Ca6MgAg2 (Immm), (100) surface / DFT (r2SCAN) / electron work function: 2.79 eV
B2 OsAl(310) slab / DFT (r2SCAN) / electron work function: 4.36 eV
cubic Ti-Mo-Ir compound Ti2MoIr(331) slab (Fm-3m, No. 225) / DFT (r2SCAN) / electron work function: 4.11 eV
LiCu2 (Fd-3m), (211) surface / DFT (r2SCAN) / electron work function: 3.85 eV
Co2Be (I4/mmm), (107) surface / DFT (r2SCAN) / electron work function: 4.51 eV
SmCu6In6 (Immm), (100) surface / DFT (r2SCAN) / electron work function: 4.20 eV
MnP-type PdSi(011) slab (Pnma, No. 62) / DFT (r2SCAN) / electron work function: 4.80 eV
monoclinic titanium cadmium oxide Ti4Cd2O(20-3) slab (C2/m, No. 12) / DFT (r2SCAN) / electron work function: 3.71 eV
tetragonal Sm-Ni-Sn compound SmNi2Sn2(100) slab (P4/nmm, No. 129), NSP calculation / DFT (r2SCAN) / electron work function: 4.22 eV
monoclinic hafnium cobalt arsenide Hf2CoAs(10-1) slab (P21/m, No. 11) / DFT (r2SCAN) / electron work function: 3.26 eV
hexagonal Zr5Sb3S(0001) slab (P63/mcm, No. 193) / DFT (r2SCAN) / electron work function: 3.38 eV
Gd2Sn (P63/mmc), (11-24) surface / DFT (r2SCAN) / electron work function: 3.34 eV
orthorhombic Y-Cu-Al compound YCu6Al6(100) slab (Immm, No. 71) / DFT (r2SCAN) / electron work function: 4.20 eV
tetragonal Fe3B (I-4), (100) surface / DFT (r2SCAN) / electron work function: 4.26 eV
hexagonal MnAs(10-11) slab / DFT (r2SCAN) / electron work function: 4.11 eV
monoclinic ordered Si2Te0.5S0.5(100) slab (P21/m, No. 11) / r2SCAN+rVV10 / electron work function: 4.33 eV
tetragonal Zr-Ru-Pd compound Zr4RuPd(110) slab (I422, No. 97) / DFT (r2SCAN) / electron work function: 3.10 eV
YPd2Si (Pnma), (110) surface / DFT (r2SCAN) / electron work function: 3.98 eV
Y3Cu2Al7 (R-3m), (01-15) surface / DFT (r2SCAN) / electron work function: 3.65 eV
tetragonal Ce-Mg-Ga compound CeMgGa3(110) slab (I-4m2, No. 119) / r2SCAN+rVV10 / electron work function: 3.89 eV
rhombohedral copper indium oxide Cu3InO6(10-11) slab (R-3, No. 148) / DFT (r2SCAN) / electron work function: 5.44 eV
NbAu2 (P6/mmm), (11-20) surface / DFT (r2SCAN) / electron work function: 5.09 eV
orthorhombic iron cobalt germanide Fe2CoGe(100) slab (Pmmn, No. 59) / DFT (r2SCAN) / electron work function: 4.62 eV
orthorhombic thorium tin germanide ThSnGe(131) slab (Cmcm, No. 63) / r2SCAN+rVV10 / electron work function: 3.84 eV
tetragonal zirconium zinc germanide ZrZnGe2(111) slab (P4/nmm, No. 129) / DFT (r2SCAN) / electron work function: 4.34 eV
Y2CuS (Cmcm), (111) surface / DFT (r2SCAN) / electron work function: 2.95 eV
Ta2NbPt3 (Pmma), (102) surface / DFT (r2SCAN) / electron work function: 4.71 eV
Ti4GaC3 MAX phase(10-12) slab / DFT (r2SCAN) / electron work function: 3.49 eV
hexagonal Sc-Ru-Sn compound ScRuSn(30-32) slab (P-62m, No. 189) / DFT (r2SCAN) / electron work function: 4.11 eV
Ti2Te (Pnma), (100) surface / DFT (r2SCAN) / electron work function: 3.96 eV
trigonal zirconium nitride Zr6N(2-1-11) slab (P-31m, No. 162) / DFT (r2SCAN) / electron work function: 3.66 eV
rhombohedral Ni-Bi compound Ni2Bi3(0001) slab (R-3c, No. 167), NSP calculation / DFT (r2SCAN) / electron work function: 4.16 eV